Simulation summary

| formula | symmetry | case | method | result |
|---|---|---|---|---|
| Nb3W3C5 | Cm, no. 8 | - | PBEsol | V/N 11.4 Å3/atom |
| CdMnSe2 | R3m, no. 160 | (11-20) face, 4.3-Å-thick slab | PBE | EA 4.18 eV |
| SrPd2As2 | I4/mmm, no. 139 | (1 0 0) face, 6.5-Å-thick slab | PBEsol | electronic density of states near the Fermi level (within about 0.2 eV) 0.459 states/eV per atom |
| LiSi2N3 | Cmc21, no. 36 | (1 1 0) face, 13.8-Å-thick slab | PBE0@PBE | valence band maximum below the vacuum level 6.74 eV |